Computed values

Q: What does DFT (PBEsol) give for a Mn-for-Cu substitution (site 1 of 2) in copper(I) tetrathiophosphate (Cu3PS4) in Pmn2_1 (1-in-12 replacement)?
A: The substitution energy is 0.59 eV.

Q: What does optB88-vdW give for a Bi-for-Sn substitution in 2H-stannic sulfide in P-3m1 (1-in-9 replacement) (remark: doubtful: it includes the strain energy of another functional's geometry)?
A: The substitution energy is 1.15 eV.

Task: estimate the PET-OMAD-S (machine-learned potential) result for a Zn-for-Mg substitution (14-fold site) in Ca2Mg3Y in P4/mmm (1-in-12 replacement).
Answer: substitution energy -0.30 eV

Task: estimate the r2SCAN meta-GGA result for Sb substituting for Ge in Cd2GeAs4 in Pnma (1 in 4) (remark: doubtful).
Answer: substitution energy 0.90 eV

Q: What does DFT (PBEsol) give for a N-for-O substitution (next to 3 Mg and 1 Ti) in inverse spinel dimagnesium titanate in Imma (1-in-16 replacement)?
A: The substitution energy is 5.72 eV.

Task: estimate the r2SCAN meta-GGA result for a Hg-for-Al substitution in Zn7Al in Fm-3m (1-in-4 replacement).
Answer: substitution energy 0.52 eV

Q: What does DFT (PBEsol) give for a Pb-for-Si substitution in Sc5Si3 in P6_3/mcm (1-in-12 replacement)?
A: The substitution energy is 1.03 eV.

Q: What does r2SCAN meta-GGA give for a Se-for-S substitution in AgCuHgSiS4 in I-4 (1-in-16 replacement)?
A: The substitution energy is 0.32 eV.

Q: What does HSE06 hybrid DFT give for a Ge-for-Cd substitution in greenockite (cadmium monosulfide) (1-in-18 replacement) (remark: doubtful: it includes the strain energy of another functional's geometry)?
A: The substitution energy is 1.95 eV.

Task: estimate the r²SCAN+rVV10 result for Sn substituting for Tl (6-fold site) in Nb2Tl5S4Cl9 in Immm (1 in 10).
Answer: substitution energy 1.62 eV

Task: estimate the r2SCAN meta-GGA result for a Cd substitutional in γ-elemental iron (1-in-27 replacement).
Answer: substitution energy 1.13 eV

Task: estimate the HSE06 hybrid DFT result for a Cd-for-Ta substitution in AlB2-type tantalum diboride in P6/mmm (1-in-24 replacement).
Answer: substitution energy 4.74 eV

Task: estimate the r²SCAN+rVV10 result for a Hf-for-In substitution (6-fold site) in Pt2In3 in P-3m1 (1-in-18 replacement).
Answer: substitution energy -0.71 eV

Q: What does PET-OMAD-S (machine-learned potential) give for a Cd-for-Al substitution in Ba3AlO5 in I4/mcm (1-in-8 replacement)?
A: The substitution energy is 7.29 eV.

Task: estimate the r²SCAN+D3(BJ) result for I substituting for Cl (site 1 of 2) in Bi2STeCl2 in P3m1 (1 in 8).
Answer: substitution energy 0.66 eV

Q: What does MACE-MPA-0 (machine-learned potential) give for N substituting for C (next to 1 Nb and 5 Ti) in Ti3Nb2C4 in C2/m (1 in 12)?
A: The substitution energy is -1.60 eV.

Q: What does r²SCAN+D3(BJ) give for a vanadium-for-Ga substitution in hexagonal gallium monophosphide (1-in-18 replacement)?
A: The substitution energy is 0.83 eV.

Task: estimate the r²SCAN+SOC result for a Zn-for-Cu substitution (next to 8 Al, 1 Cu and 5 Ir) in Ir2Ni3Cu3Al8 in P4mm (1-in-6 replacement) (remark: doubtful: it includes the strain energy of another functional's geometry).
Answer: substitution energy 0.65 eV

Task: estimate the PET-OMat-S (machine-learned potential) result for a Mn-for-Cu substitution in Ta4CuGa in I422 (1-in-4 replacement).
Answer: substitution energy -0.03 eV

Task: estimate the mBEEF result for a Pb-for-Al substitution (3-fold site) in nickel trialuminide (NiAl3) in Pnma (1-in-24 replacement) (remark: doubtful: it includes the strain energy of another functional's geometry).
Answer: substitution energy 1.99 eV

Task: estimate the r2SCAN meta-GGA result for a Ni-for-Al substitution in ZrPt3Al2 in P6_3/mmc (1-in-12 replacement) (remark: doubtful).
Answer: substitution energy 1.61 eV

Q: What does PET-OMat-S (machine-learned potential) give for P substituting for N in Ti2RhN in R-3m (1 in 7)?
A: The substitution energy is 3.39 eV.

Q: What does PET-OMAD-S (machine-learned potential) give for a Hf-for-Ti substitution (13-fold site) in Ti6FeIn2 in P-62m (1-in-18 replacement)?
A: The substitution energy is 0.05 eV.

Q: What does DFT (PBEsol) give for a Zr-for-Ta substitution in Ta2V2C3 in P-1 (1-in-10 replacement)?
A: The substitution energy is -0.32 eV.